Simulation summary

[r2SCAN+rVV10] monoclinic InCu2Te3 in Cc: ΔH_f = -0.24 eV atom⁻¹